Task: estimate the HSE06-D3(BJ)//r2SCAN+rVV10 with a ωB97M-V cluster correction result for the etch step (*Si)(*SiH)2SiI + HI(g) → (*Si)(*SiH)SiI2 + *SiH2 (HI breaking the Si-Si chain bond) on slab of Si(110) whose top-layer atoms are each capped with one H (periodic slab with a lateral area of 1.25 nm²) (remark: r2SCAN+rVV10 missed its lab check on barriers; no saddle was found).
Answer: barrier height ΔE‡ above the adsorbed pre-reaction complex 1.96 eV

Task: estimate the rev-vdW-DF2//r2SCAN+rVV10 result for the reaction O-H* + O-Sb(OEt)2* → (O)2Sb(OEt)* + EtOH (later ligand exchange; following O-H* + Sb(OEt)3 → O-Sb(OEt)2* + EtOH; the grafted Sb is bonded to one O of the surface) on amorphous SiO2 with 4.1 OH/nm² (1.45 nm² slab cell) (remark: r2SCAN+rVV10 missed its lab check on barriers; one patch of a glass that a learned potential made).
Answer: forward activation energy 0.61 eV, reverse barrier height with respect to the products in their adsorbed state 0.05 eV and energetic span of the reaction path, desorption included (largest rise from any state to a later one) 0.77 eV

Q: What does RPBE//r2SCAN+rVV10 give for the reaction (O)2Ti(NMe2)2* + H2O → (O)2Ti(NMe2)(OH)* + HNMe2 (co-reactant's ligand exchange; following O-H* + Ti(NMe2)4 → O-Ti(NMe2)3* + HNMe2 and then O-H* + O-Ti(NMe2)3* → (O)2Ti(NMe2)2* + HNMe2; the grafted Ti is bonded to two O of the surface) on hydroxylated anatase TiO2(001) with 4.7 terminal OH/nm² (1.28 nm² slab cell) (remark: r2SCAN+rVV10 missed its lab check on barriers; other bonds change too; the starting fragment isn't quite the equation's)?
A: The ΔE‡ (from the adsorbed state) is 0.84 eV.

Task: estimate the r2SCAN+rVV10 result for the reaction O-H* + AlHMe2 → O-AlMe2* + H2 (first ligand exchange) on hydroxylated Al2O3(0001) of the α phase, with 15.3 bridging OH groups per nm² (periodic cell with a 1.37 nm² cross section) (remark: this method missed its lab check on barriers; a higher saddle may lie on the way; other bonds change too).
Answer: intrinsic activation energy (adsorbed state to transition state) 0.42 eV, E_TS relative to the separated reactants -1.50 eV and back-reaction barrier from the surface-bound products 0.69 eV

Q: What does HSE06-D3(BJ)//r2SCAN+rVV10 give for the reaction NH2* → NH* + H* (decomposition of an adsorbed fragment; the group's H moves to a surface N atom that is three or more bonds from its site, and its N atom bonds to a surface In atom that is two bonds from its site) at two bonded surface atoms (In-NH2 and N-H) on otherwise adsorbate-free InN(10-10) surface (1.61 nm² slab cell) (remark: r2SCAN+rVV10 missed its lab check on barriers; the surface rearranged as it relaxed)?
A: The forward activation energy is 1.44 eV and the reverse activation barrier E_a(rev) is 1.25 eV.

Task: estimate the HSE06-D3(BJ)//r2SCAN+rVV10 result for the reaction N-SiH(NH2)(NMe2)* + NH3 → N-SiH(NH2)2* + HNMe2 (co-reactant's ligand exchange; following N-H* + SiH(NMe2)3 → N-SiH(NMe2)2* + HNMe2 and then N-SiH(NMe2)2* + NH3 → N-SiH(NH2)(NMe2)* + HNMe2; the grafted Si is bonded to one NH of the surface) on β-Si3N4(0001) (NH2: 6.0/nm², NH: 6.0/nm²) (periodic cell with a 1.50 nm² cross section) (remark: r2SCAN+rVV10 missed its lab check on barriers).
Answer: intrinsic activation energy (adsorbed state to transition state) 1.44 eV, E_TS relative to the separated reactants 1.09 eV and back-reaction barrier from the surface-bound products 1.32 eV

Task: estimate the HSE06-D3(BJ)//r2SCAN+rVV10 result for the reaction SiHCl3(g) → SiHCl2* + Cl* (dissociative adsorption; SiHCl2 goes to the Ge atom and Cl to the B atom) at the two atoms of one dimer (bare Ge and bare B) on 2×1-reconstructed Ge(001), otherwise H-terminated (2.56 nm² slab cell) (remark: r2SCAN+rVV10 missed its lab check on barriers).
Answer: ΔE‡ (from the adsorbed state) 0.43 eV, transition state energy with respect to the isolated reactants -0.13 eV and maximum uphill energy along the reaction pathway, from any state to any later one 0.43 eV

Task: estimate the rev-vdW-DF2//r2SCAN+rVV10 result for the reaction O-H* + InMe3 → O-InMe2* + CH4 (first ligand exchange) on hydroxylated monoclinic HfO2(-111), with 2.3 terminal OH and 2.3 bridging OH per nm² (1.31 nm² cell) (remark: r2SCAN+rVV10 missed its lab check on barriers).
Answer: ΔE‡ (from the adsorbed state) 0.66 eV, transition state energy with respect to the isolated reactants -0.32 eV, reverse barrier height with respect to the products in their adsorbed state 1.44 eV and energetic span of the reaction path, desorption included (largest rise from any state to a later one) 0.66 eV

Q: What does RPBE//r2SCAN+rVV10 give for the etch step (*Ge)(*GeH)2GeH + NH3(g) → (*GeH)2GeH(NH2) + *GeH (NH3 breaking the Ge-Ge back bond) on slab of Ge(110) whose top-layer atoms are each capped with one H (periodic slab with a lateral area of 1.36 nm²) (remark: r2SCAN+rVV10 missed its lab check on barriers)?
A: The barrier height ΔE‡ above the adsorbed pre-reaction complex is 1.48 eV, the barrier height relative to the separated reactants is 1.54 eV, the backward barrier is 0.41 eV and the largest energy rise from any state to a later one on the reaction profile (overall barrier) is 1.54 eV.

Q: What does ωB97M-V//r2SCAN+rVV10 with a CCSD(T) cluster correction give for the reaction GeCl2(g) + H* → GeHCl2* (insertion in a surface bond) at a surface Sn atom next to Ge on H-covered Ge(001)-2×1 (2.56 nm² cell) (remark: not checked against measurements)?
A: The ΔE‡ (from the adsorbed state) is 1.09 eV, the transition state energy with respect to the isolated reactants is 0.35 eV, the reverse activation barrier E_a(rev) is 1.65 eV and the maximum uphill energy along the reaction pathway, from any state to any later one is 1.09 eV.

Task: estimate the HSE06-D3(BJ)//r2SCAN+rVV10 result for the etch step (*Ge)GeCl3 + *Ge-Cl → *Ge + *Ge + GeCl4(g) (GeCl4 leaving, with a neighbour's Cl; once the site has reacted with 2 Cl2) on Si0.5Ge0.5(100)-(2×1) surface, each dimer atom capped by one Cl (initial coordination shell of one Ge at the site: 3 Cl at 2.17, 2.17 and 2.18 Å, 1 Ge at 2.57 Å, supercell area 1.22 nm²) (remark: r2SCAN+rVV10 missed its lab check on barriers; a lower path may exist; includes the strain of a crowded layer; one random arrangement of the alloy).
Answer: barrier height above an intermediate 0.67 eV and energy barrier of the back reaction from the adsorbed products 0.87 eV

Task: estimate the r2SCAN+rVV10 result for the reaction Ge2H6(g) → GeH3* + GeH3* (dissociative adsorption) at the two atoms of one dimer (bare Si and bare Si) on pseudomorphic Si0.25Ge0.75(001)-2×1 on the Si lattice (−3.0% strain), with co-adsorbed H on sites surrounding the reaction site (2.36 nm² slab cell) (remark: this method missed its lab check on barriers; a lower path may exist; one random arrangement of the alloy).
Answer: ΔE‡ (from the adsorbed state) 0.62 eV, transition state energy with respect to the isolated reactants 0.08 eV, reverse activation barrier E_a(rev) 2.71 eV and maximum uphill energy along the reaction pathway, from any state to any later one 0.62 eV